When Br7 Pa3 Te1 (space group No. 156) is calculated with r2SCAN+rVV10, the electron effective mass in the ab plane is 4.7 mₑ.
We ran r2SCAN meta-GGA on Ta5Ga2Ge (space group I4/mcm) and found that its per-atom electron population of the occupied Ge(4s) states is 1.2, its Ge 4s-band center vs. E_F (occupied states) is -10.19 eV, its per-atom electron population of the occupied Ge(4p) states is 2.9 and its Ge 4p-band center vs. E_F (occupied states) is -4.54 eV.
When Ce1 Cl6 Na1 Sc1 (space group No. 15) is calculated with r2SCAN+U shifted to the HSE06 gap, the refractive index n_b at 589 nm is 1.70, the index of refraction for c-polarized light (589 nm) is 1.74 and the n(589 nm) for E ⊥ bc is 1.79.
When Ca1 Cr1 O6 Si2 (space group No. 61) is calculated with HSE06 hybrid DFT, the maximum magnitude of the atomic-sphere moment μ(Cr) is 3.10 μ_B.
We ran r2SCAN meta-GGA on ordered Mg₀.₅Zn₀.₅Pt (space group No. 65) and found that its ⟨q_Bader⟩(Mg) is 1.63 e, its ⟨q_Bader⟩(Pt) is -1.12 e and its ⟨q_Bader⟩(Zn) is 0.61 e.
We ran r2SCAN meta-GGA on Ag8 Al1 In2 (space group No. 12) and found that its electric field gradient V_zz at In is 14.7 ×10²¹ V/m², its In quadrupolar asymmetry parameter η_Q is 0.11, its magnitude of the In quadrupole coupling constant is 274 MHz, its highest ν_NQR(In) is 45.7 MHz, its electric field gradient V_zz at Al is 3.35 ×10²¹ V/m² and its Al quadrupolar asymmetry parameter η_Q is 0.25.
When Au2 Cu6 Zn3 (space group No. 2) is calculated with r2SCAN meta-GGA, the DOS at the Fermi level (SOC included) is 0.34 per eV per atom.
We ran r2SCAN+U on C11H18EuI2N4O3 (space group P-1) and found that its Curie-Weiss temperature θ_CW is 0.80 K.
When Mg1 N1 Ni3 (space group No. 221) is calculated with r2SCAN meta-GGA, the average volume per atom is 10.8 Å3/atom.
When Hf2 Te4 Ti1 (space group No. 12) is calculated with r2SCAN+rVV10, the plasma energy ħω_p is 2.05 eV, the rms electron group velocity at E_F is 2.68 ×10⁵ m/s, the product of electrical resistivity ρ and carrier mean free path λ is 35.1 ×10⁻¹⁶ Ω m², the smallest principal plasma frequency is 1.45 eV, the maximum plasma frequency is 2.31 eV and the resistivity scaling figure of merit ρλ for the best axis is 26.5 ×10⁻¹⁶ Ω m².
When Ca1 Pt1 Rh1 Y1 (space group No. 99) is calculated with r2SCAN meta-GGA, the bulk modulus B is 88 GPa.
We ran r2SCAN+U+rVV10 on Co3TeO8 (space group R-3m) and found that its average Bader volume per Co atom is 7.2 Å³, its average Bader volume per Te atom is 8.8 Å³ and its average Bader volume per O atom is 12.0 Å³.
When Mg1 O4 Rh1 Sc1 (space group No. 74) is calculated with r2SCAN meta-GGA, the average Bader volume per Mg atom is 5.4 Å³, the average Bader volume per Sc atom is 8.1 Å³, the average Bader volume per Rh atom is 12.0 Å³ and the average Bader volume per O atom is 13.6 Å³.
We ran r2SCAN+rVV10 on Hf1 K3 Sc2 Te6 (space group No. 12) and found that its average volume per atom is 31.4 Å3/atom.
We ran r2SCAN+rVV10 on C₄H₁₂Cl₄N₂Pt (space group No. 64) and found that its per-atom electron population of the occupied C(2p) states is 2.8, its mean energy of the filled carbon 2p states measured from the valence band edge is -5.96 eV, its per-atom electron population of the occupied Cl(3p) states is 5.5 and its mean energy of the filled chlorine 3p states measured from the valence band edge is -2.49 eV.
When Bi3 Mn1 Pd12 (space group No. 123) is calculated with r2SCAN meta-GGA, the nearest-neighbour bond length d(Mn–Pd) is 2.76 Å, the Pd–Pd nearest-neighbor distance is 2.76 Å and the nearest-neighbour bond length d(Pd–Bi) is 2.82 Å.